Computed values

PBEsol ΔSCF on r²SCAN+rVV10 geometries gives a Mg atom (bonded to 5 C, and to 2 O of the surface) of intact adsorbed MgCp2 on OH-terminated m-ZrO2(-111) (4.5 bridging OH nm⁻²) (0.75 nm⁻² coverage) (remark: its lab check passed, but had no case like this; partly dissociated, with a bond stretched by over 18%; its calibration, in a metal, may not carry over; a bond of the surface opens) a Mg 2p3/2 binding energy (referenced to the vacuum level of the adsorbate-free surface, calibrated to one measured line) of 54.65 eV.
DD-r²SCAN predicts that Ga on Ge's site next to N on Ge's site in diamond-cubic Ge in Fd-3m (in its lowest form at each charge) has a lowest principal value of the force dipole tensor at defect charge q = -1, Fermi level at the top of the valence band (positive when it dilates the crystal) of -11.8 eV, an intermediate principal component of the defect elastic dipole in charge state -1, Fermi energy at the valence-band maximum, positive for a defect that expands the host of -9.1 eV and a highest principal component of the elastic dipole tensor, P_max (charge state -1, Fermi level at the valence band maximum, positive for expansion of the host) of -9.1 eV.
r²SCAN+rVV10 gives a surface Ga atom (bonded to 3 O, and to Cl of the adsorbate; 0.2 Å below the adsorbate-free surface's top heavy atom; one of 2 alike) beside reacted AlCl3 (split into AlCl2 (on Ga and O) and Cl (on Ga)) on clean (010) surface of β-Ga2O3 (0.73 nm⁻² coverage) (remark: the surface is metastable, as it has a lower form; other products may be lower) a minimum Ga–O bond length of 1.75 Å, a longest Ga–O bond length of 1.88 Å and a gallium–chlorine bond distance to the adsorbate of 2.37 Å.
r²SCAN+rVV10 predicts that the band of the umbrella of CH3 bonded to Al and Ir (one mode per cell) at the reacting site before the step Cl* + AlMe2* → AlMe2Cl (earlier: AlMe2Cl monomer dissociates at its bond to Cl) on Ir(111) with no preadsorbed species (A_cell = 1.0 nm²) (remark: such values missed their lab check in r2SCAN+rVV10) has a ν̃_harm of 1241 cm-1 and a harmonic frequency ω of the deuterated analog (D for H) of 936 cm-1.
r2SCAN meta-GGA predicts that sulfur on the nitrogen site paired with the nitrogen self-interstitial in 2H-aluminum nitride (charge 0, Cs symmetry, local vibrational mode: the highest of 2, shared by the defect's S and N) (remark: may lie within the host's longitudinal optical band) has a mode kinetic energy fraction on the defect N of 0.60, a mode kinetic energy fraction on the defect S of 0.21 and an angle between the c axis and the displacement of the defect N atom of 40 degrees.
DFT (PBEsol) predicts that (La, Na) co-doped Ruddlesden-Popper Sr5Ti4O13 (2 La and 2 Na on Sr sites per 2 formula units) (lowest arrangement found, stress-free, space group Cc, the ideal Ruddlesden-Popper cell's axes a ≤ b) (remark: not checked against measurements; its symmetry isn't settled) has an a-axis lattice constant of 3.862 Å, a cell length b of 3.862 Å, a c lattice parameter of 35.932 Å, a unit-cell volume per formula unit (V/Z) of 267.90 Å³, a mean angle subtended at a shared anion by adjacent octahedral cations of 166.8 degrees and a largest absolute difference between a cell angle and 90° of 0.1 degrees.
HISS gives interstitial O near the Al2O3/As-terminated In0.5Ga0.5As(001) interface (2.9 Å into the amorphous Al2O3 from interface 1, the upper As-terminated (001) face of In0.5Ga0.5As against Al2O3, bonded to 3 Al at charge -2, Fermi level at the VBM of In0.5Ga0.5As, against O2 molecules) (remark: one site in one model; includes a wider rearrangement of the stack; the defect moves or rebonds away from this site; not converged with the cell's size; not checked against measurements) a ΔE_f, charge state -2 of -2.29 eV.
PBE0-D3(BJ)/SMD//B3LYP-D4 gives Si(SiH3)3-H + HF (Si-H cleavage in water, Si cluster model) (4 added explicit waters, c(etchant) = 1 mol/L, along the associative path) (remark: this method missed its lab check; the vibrations don't confirm a saddle) a Gibbs energy change at 25 °C on going from the separated reactants to transition state 1 (Si-F formation accompanied by 2 H transfers) of 89.0 kJ mol⁻¹.
r²SCAN+rVV10 gives polar orthorhombic Hf0.5Zr0.5O2 (space group 29) with cation-site Ba at 3.12% and compensating O vacancies on 1.56% of the O sublattice (0% biaxially strained (111) film, disorder represented by a single Zr16Hf15BaO63 SQS, concerted polarization flip along the tetragonal pathway) (remark: this method missed its lab check; real films switch at far lower fields) a theoretical intrinsic coercivity from the steepest slope of the polarization-reversal path, forward of 12.3 MV/cm and an intrinsic coercive field from the maximum slope of the switching path, backward of 5.5 MV/cm.
ωB97X-D3(BJ) gives the reactant complex of the gas-phase protolysis Cu(dmap)2 + HCOOH → Cu(HCOO)(dmap) + Hdmap (doublet; Hdmap: 1-dimethylamino-2-propanol, dmap: 1-dimethylamino-2-propoxide) an entropy difference ΔS vs. free reactants (298 K, 1 bar) of -159.5 J/(mol K), an overall charge on the first reactant's atoms by Hirshfeld (stockholder) partitioning of 0.19 e and a total spin population on the atoms of the first reactant of 1.00.
r²SCAN+rVV10 gives HBr-treated bixbyite Y2O3(111) (bare before treatment, 6.2 HBr/nm² adsorbed) (A = 1.94 nm² per surface cell) (remark: a rebuilt layer, which a real surface needn't reach) a number of broken back bonds per cell of 10.
optB88-vdW//rev-vdW-DF2 gives the dissociation of adsorbed CH3OH to adsorbed CH3O and H on Mo(321) with 1.8 preadsorbed acetylacetonate ligands per nm² (1.67 nm² cell, acac: acetylacetonate) (remark: the same calculation in rev-vdW-DF2 missed its lab check on clean surfaces' barriers; the layer has a lower arrangement that the search missed; the clean surface's cell may differ in width) an E_TS(covered) − E_TS(clean), both relative to the gas phase of 0.14 eV.
HSE06 hybrid DFT gives Ga on Si's site next to Mg on Si's site in α-quartz SiO2 in P3221 (charge 0, spin 1/2, about C1 symmetry, nucleus: Si with 4 O at 1.56 to 1.64 Å, 3.96 Å from the atom with the most spin) (remark: the isotropic part lacks core polarization) a ²⁹Si isotropic hyperfine coupling constant of -0.17 MHz and an A_dip(²⁹Si) (A∥ = A_iso + 2A_dip) of -0.25 MHz.
r²SCAN+rVV10 gives Bi_2/Si(100)-p(2×2), clean, asymmetric dimers (lowest-energy flat-lying configuration) a min. d(Bi–Bi), intracluster of 3.04 Å, a nearest-neighbour distance to surface Si of 2.70 Å, a Σq_Bader over the cluster atoms of 0.17 e, a Σm_Hirshfeld over the cluster atoms (spin only) of 0.0 μ_B and an adhesion energy of the cluster to the support, without cluster relaxation energy (positive = attractive) of 5.03 eV.
HSE06 hybrid DFT predicts that silver on the silicon site in 3C-silicon carbide (3C polytype, charge -1, spin 1, about C3v symmetry, nucleus: Si with 4 C at 1.81 to 1.90 Å, 3.8 Å from the atom with the most spin, mean of 3 alike) (remark: the isotropic part lacks core polarization) has a ²⁹Si isotropic hyperfine coupling constant of -3.85 MHz and an A_dip(²⁹Si) (A∥ = A_iso + 2A_dip) of -0.39 MHz.
r²SCAN+rVV10 predicts that the reaction Cu* + 2 H(Me2amd)(g) → Cu vacancy holding 2 H + Cu(Me2amd)2(g) (Me2amd = N,N'-dimethylacetamidinate) at a top Cu atom (originally bonded to 3 O) on bare CuO(111) (1.39 nm² cell) (remark: this method missed its lab check on which materials etch; another spin state is close in energy; r2SCAN+rVV10 distorts this crystal's cell) has an overall reaction energy per atom removed of 0.38 eV.
TASK on r²SCAN geometries predicts that AlAs (space group F-43m) doped with S to 1.4×10²¹ cm⁻³ (6.25% substitution of As) (regularly spaced neutral dopants, constrained to the pristine r2SCAN cell, no SO coupling) (remark: the same calculation in HSE06 missed its lab check) has a computed host band gap change from the same number of free electrons alone (jellium countercharge, no dopant atoms) of -0.101 eV, an optical effective mass m*_opt of the dopant-free host with as many extra electrons and a uniform neutralizing background of 0.408 m0 and an unscreened ω_p of the jellium-compensated pristine host at equal electron concentration of 2.15 eV.
rev-vdW-DF2 gives the band of the skeletal bend at C bonded to three C, Pt and Ru (mixed with the skeletal bend at CH bonded to two C and Pt; Ru-C stretch of CH2 bonded to C and Ru; the 3rd highest in wavenumber of 4 such; one mode per cell) at the reacting site after the step Pt(MeCp)Me3 → C9H15Pt* + H* (Pt(MeCp)Me3 dissociates at a C-H bond of the ring's methyl) on Ru(0001), with a quarter layer of O in hcp hollows (2×2) (A_cell = 1.0 nm²) (remark: such values missed their lab check in r2SCAN+rVV10; the product may have lower forms) a ν̃_harm of 398 cm-1.
r²SCAN ΔSCF on r²SCAN+rVV10 geometries predicts that a C atom (in a molecule with no bond to the surface; bonded to N and 3 C; one of 2 alike) of intact adsorbed SiH2(NHtBu)2 on Si3N4(0001) (β phase, NH2: 6.0 nm⁻², NH: 6.0 nm⁻²) (0.67 nm⁻² coverage) (remark: its lab check passed, but had no case like this) has a C 1s binding energy (referenced to the vacuum level of the adsorbate-free surface, calibrated to one measured line) of 290.32 eV.
HSE06 hybrid DFT gives Zn on Ga's site next to a vacancy of P in zinc-blende GaP in F-43m (in its lowest form at each charge) (remark: not checked against measurements) a lowest principal value of the force dipole tensor at defect charge q = +2, Fermi level at the top of the valence band (positive when it dilates the crystal) of 8.0 eV, an intermediate principal component of the defect elastic dipole in charge state +2, Fermi energy at the valence-band maximum, positive for a defect that expands the host of 11.0 eV and a highest principal component of the elastic dipole tensor, P_max (charge state +2, Fermi level at the valence band maximum, positive for expansion of the host) of 11.0 eV.
r2SCAN meta-GGA predicts that an O atom (bonded to 1 In and 3 Zn; 3.32 Å from the defect) at an O vacancy (charge 0; the missing O was bonded to 2 In and 1 Zn; nearest metals In at 1.7 Å, In at 2.2 Å, Zn at 2.4 Å, In at 3.0 Å and In at 3.1 Å) in amorphous oxide with a metal composition of In:Ga:Zn = 2:1:3 (remark: not checked against measurements; a learned potential made the glass; with the core hole its sign may differ) has an initial-state ΔBE(O 1s) vs. the O mean in the defect-free film of 0.18 eV and a change in the atom's initial-state O 1s binding energy on introducing the defect of 0.01 eV.
DFT (PBEsol) gives Zr on 1L 1T-ZrS2 (one adsorbed atom) (remark: the same calculation in r2SCAN+rVV10 missed its lab check on barriers) an adatom migration barrier for hopping in the most favorable direction of 1.033 eV.
r2SCAN meta-GGA gives fluorine on the oxygen site paired with titanium on the hafnium site in monoclinic hafnium oxide in No. 14 (O site with 3 Hf ligands, mean bond length 2.08 Å, net spin moment 1 μB when the charge is 0 and 2 μB when it is -1) (remark: the host also self-traps holes; such energies were too low in their lab check) a vertical emission energy for recombination of a valence band hole with the defect in charge state -1 of 3.30 eV.
CCSD(T)//ωB97X-D3(BJ) gives the gas-phase dissociative ionization e⁻ + BCpMe2 → BMe2 + Cp⁺ + 2 e⁻ (remark: not checked against measurements) a 0 K thermochemical threshold energy of 12.10 eV.
r²SCAN-D4/SMD//B3LYP-D4 predicts that Ge-O bond breaking by acid hydrolysis (H3O⁺, aqueous) in the Ge(OH)3-OGe(OH)3 cluster model of GeO2 (etchant 1 mol dm⁻³, 1 additional explicit solvent water, associative mechanism) (remark: this method missed its lab check; with so few waters the barrier may be far off) has a Gibbs free energy barrier at 25 °C (largest rise from the reactants or any preceding minimum) of 49.7 kJ mol⁻¹ and a log10 of the reaction rate per bond in 1/s from the Eyring equation at 25 °C with 1 M etchant of 4.1.
PBEsol on r²SCAN geometries predicts that Ga migration by the vacancy mechanism in Ni2Si in Pnma (on Ni's site, paired with a vacancy of Ni, axes b < a < c) (remark: the same calculation in r2SCAN missed its lab check) has a diffusion activation energy at constant vacancy concentration of 1.08 eV.
DFT (PBEsol) predicts that an ideal TaN crystal with the WC structure (tension normal to (0001) at 0 K, lateral lattice fixed, no shear, smallest cell so no slip is possible, tensile stress positive) has a stress along the loading direction at 18% strain of 92.9 GPa, a stress along the loading direction at 21% strain of 100.1 GPa, a stress along the loading direction at 24% strain of 105.6 GPa, a stress along the loading direction at 27% strain of 109.7 GPa, a stress along the loading direction at 30% strain of 112.3 GPa and a stress along the loading direction at 33% strain of 112.9 GPa.
HSE06 hybrid DFT gives polar orthorhombic (Pca21) HfO2 with La on 12.5% of the cation sites and compensating vacancies on 3.12% of the O sites, with the dopants filling adjacent cation planes in turn, normal to the polar phase's a axis (stress-free, Hf28La4O62 cell) an average clamped static dielectric constant of 23.4, a low-frequency dielectric constant along [100], the long axis, at constant strain of 20.2, a static dielectric constant along b at fixed strain of 24.9 and a low-frequency dielectric constant along [001], the polar axis, at constant strain of 25.1.
optB88-vdW//rev-vdW-DF2 predicts that adsorbed SiH2Cl2 → adsorbed SiHCl2 + adsorbed H on Co/Si-terminated CoSi(100) bearing 1.3 iPr-amd ligands per nm² (1.56 nm² cell, iPr-amd: N,N'-diisopropylacetamidinate) (remark: the same calculation in rev-vdW-DF2 missed its lab check on clean surfaces' barriers) has an E_a of the reverse step, with the products adsorbed apart as the reference of 0.35 eV and an E_a,app (from the gas-phase reactant) of -1.50 eV.
RPBE on rescaled rev-vdW-DF2 geometries predicts that the Zr_Nb defect 3.3 Å beneath the Si-terminated (10-12) surface of NbSi2 (remark: the same calculation in rev-vdW-DF2 missed its lab check on pure metals) has a Zr_Nb defect formation energy with chemical potentials from solid Zr and solid Nb of 0.07 eV and an E_seg (vs. equivalent site 4.1 Å deep, negative when this site is preferred) of -0.16 eV.
HSE06 hybrid DFT gives an O vacancy with added H near the interface of Al2O3 on As-terminated GaAs(001) (1.8 Å into the amorphous Al2O3 from interface 1, the upper As-terminated (001) face of GaAs against Al2O3) (remark: one site in one model; not checked against measurements) a defect passivation energy with a reservoir of H2 molecules and a mid-gap Fermi level in GaAs (negative for an exothermic reaction) of -0.12 eV.
r²SCAN ΔSCF on r²SCAN+rVV10 geometries predicts that a surface Ta atom (bonded to 10 Ta, and to Cl of the adsorbate; 0.1 Å above the adsorbate-free surface's top heavy atom; one of 9 alike) beside the adsorbed product of the step WCl4* → WCl3* + Cl* (earlier: WCl5 dissociates at its bond to Cl) on bare (110)-oriented tantalum surface (0.81 nm⁻² coverage) (remark: its lab check passed, but had no case like this; the product may have lower forms) has a Ta 4f7/2 core-level binding energy relative to E_F (calibrated against one experimental peak) of 22.04 eV, an E_B(Ta 4f7/2) − E_B(substrate Ta 4f7/2) of 0.48 eV, an initial-state part of BE(Ta 4f7/2) − BE(substrate Ta 4f7/2) of 0.55 eV and a final-state term of ΔE_B(Ta 4f7/2) relative to the substrate peak of -0.07 eV.